Computed values

Calculations on NiPd$_5$ (101) (P4/mmm, No. 123) (7.9 Å film) with HISS yield a calculated band-gap energy of 0.00 eV.
With HSE, we obtain for AlAuCa (P4/nmm, No. 129) a calculated band-gap energy of 0.00 eV.
With HSE, we obtain for AgPt$_2$ (I4$_1$/amd, No. 141) a calculated band-gap energy of 0.00 eV.
Calculations on a freestanding sheet of HBiSe$_2$O$_6$ (Cmc2$_1$, No. 36) (3 layers) with HSE12 yield a calculated band-gap energy of 3.86 eV.
With HSE, we obtain for Cu$_2$GeSeTe$_2$ (100) (Imm2, No. 44) (6.4 Å film) (remark: doubtful) a calculated band-gap energy of 0.21 eV.
Calculations on SnIrY (Pnma, No. 62) with HSE12s yield a calculated band-gap energy of 0.00 eV.
Calculations on Ba4SnPbBi5 (Pm) with HISS yield a calculated band-gap energy of 0.00 eV.
With HSE, we obtain for a film with its surfaces parallel to the (101) planes of Zn$_4$Sc$_5$La (about 10 Å thick (on the ordered crystal's own axes)) a calculated band-gap energy of 0.00 eV.
Calculations on a film with its surfaces parallel to the (0001) planes of Ni$_9$Pt$_2$Mn (about 12 Å thick ({111} on the underlying cubic axes)) with PBEsol+DMFT yield a calculated band-gap energy of 0.00 eV.
With HSE, we obtain for Rh$_4$Cr$_3$ (100) (I4/mmm, No. 139) (5.3 Å film) a calculated band-gap energy of 0.00 eV.
Calculations on KInAu2I4 (I222) with HSEsol yield a calculated band-gap energy of 3.16 eV.
With HSE, we obtain for Ni$_8$Pt (110) (I4/mmm, No. 139) (10.6 Å film) a calculated band-gap energy of 0.00 eV.
With r²SCAN, we obtain for YCo2P2 (P4/nmm) a calculated band-gap energy of 0.00 eV.
With HSE03, we obtain for ilmenite-type sodium manganese trichloride (0001) (12.3 Å film) a calculated band-gap energy of 4.91 eV.
With DFT-LDA, we obtain for In$_3$AlCu$_2$Au$_2$Te$_8$ (C2, No. 5) a calculated band-gap energy of 0.00 eV.
Calculations on Ga$_2$Mg$_4$Sr (100) (Cmmm, No. 65) (11.3 Å film) with HSE yield a calculated band-gap energy of 0.00 eV.
Calculations on Rh$_5$Y$_4$Sr (110) (P4/mmm, No. 123) (7.2 Å film) with GGA-PBEsol yield a calculated band-gap energy of 0.00 eV.
With r²SCAN, we obtain for Bi$_5$Se$_8$ (001) (F-43m, No. 216) (11.9 Å film) a calculated band-gap energy of 0.00 eV.
Calculations on HgCu$_2$SiSeTe$_3$ (010) (Cm, No. 8) (4.3 Å film) with HSEsol (remark: doubtful: the cells may differ in a second way, such as a distortion that only some of them made, so their differences needn't come from the stated change) yield a calculated band-gap energy of 1.44 eV.
With HSE, we obtain for ScYO$_4$ (010) (Cm, No. 8) (7.1 Å film) a calculated band-gap energy of 4.07 eV.
Calculations on K2HgSnTe4 (I-42m) with HSE yield a calculated band-gap energy of 1.27 eV.
Calculations on SiGe (Fmmm, No. 69) with GW (G0W0@r2SCAN) yield a calculated band-gap energy of 0.54 eV. As measured, Si0.5Ge0.5 (alloy, amorphous) has an optical gap of 1.45 eV (film, hydrogenated a-Si,Ge:H, about 50 at.% Ge, glow discharge, Tauc plot).
With HSE, we obtain for NaBH$_3$ (100) (P-1, No. 2) (14.3 Å film) (remark: doubtful: a missing or small moment may come from starting with too little spin, or none) a calculated band-gap energy of 0.00 eV.
With revTPSS, we obtain for In$_2$BiLaO$_6$ (Pmn2$_1$, No. 31) a calculated band-gap energy of 2.91 eV.